formula	case	method	remark	result
polar orthorhombic Hf0.5Zr0.5O2 (space group Pca2_1) with 6.25% of the cations replaced by Sc and 3.12% of the anions replaced by Cl	zero stress, one Hf15Zr15Sc2O62Cl2 special quasirandom structure (SQS)	DFT-r2SCAN	not checked against measurements	a-axis lattice parameter 5.294 angstrom; b 5.077 angstrom; lattice constant c 5.105 angstrom
Mg/Sn co-substituted GaN in the layered hexagonal phase, kept flat, with cation-site fractions of 8.33% and 8.33%, respectively	zero stress, one Ga40Mg4Sn4N48 special quasirandom structure (SQS)	r²SCAN+rVV10	not checked against measurements	a-axis lattice parameter 3.352 angstrom; lattice constant c 4.685 angstrom
sphalerite-structure GaN:(Mg,W) with 25 at.% Mg and 8.33 at.% W relative to all cations	zero stress, one Ga32Mg12W4N48 special quasirandom structure (SQS)	r²SCAN+rVV10	not checked against measurements	a-axis lattice parameter 4.567 angstrom
anatase cell of 16 TiO2 units with 1 Sc and 1 Sb occupying Ti positions	most stable configuration found, fully relaxed, Pm symmetry, ideal anatase axes, a ≤ b	r²SCAN+rVV10	not checked against measurements	cell length a 3.793 angstrom; lattice constant b 3.796 angstrom; lattice parameter c 9.627 angstrom; V/f.u. 34.65 Å3
polar orthorhombic (Pca21) ZrO2 with Se on 3.12% of the anion sites	σ = 0, Zr32O62Se2 supercell	r²SCAN+rVV10	not checked against measurements	a-axis lattice parameter 5.311 angstrom; b 5.105 angstrom; lattice constant c 5.107 angstrom
layered hexagonal (held flat) ZnO with Mn on 16.7% of the cation sites	stress-free, one quasi-random Zn40Mn8O48 cell	r²SCAN+rVV10	not checked against measurements	a-axis lattice parameter 3.443 angstrom; lattice constant c 4.446 angstrom
polar orthorhombic (Pca21) Hf0.5Zr0.5O2 with Al on 6.25% of the cation sites, Ti on 3.12% of the cation sites and compensating vacancies on 1.56% of the O sites	stress-free, one quasi-random Zr15Hf14Al2TiO63 cell	r²SCAN+rVV10	not checked against measurements	a-axis lattice parameter 5.245 angstrom; b 5.007 angstrom; lattice constant c 5.049 angstrom
Li/Y co-substituted ZnO in the layered hexagonal phase, kept flat, with cation-site fractions of 16.7% and 16.7%, respectively	zero stress, one Zn32Li8Y8O48 special quasirandom structure (SQS)	DFT-PBEsol	not checked against measurements	a-axis lattice parameter 3.490 angstrom; lattice constant c 4.535 angstrom
sphalerite-structure AlN:(B,Gd) with 12.5 at.% B and 12.5 at.% Gd relative to all cations	zero stress, one Al36B6Gd6N48 special quasirandom structure (SQS)	DFT-PBEsol	not checked against measurements	a-axis lattice parameter 4.421 angstrom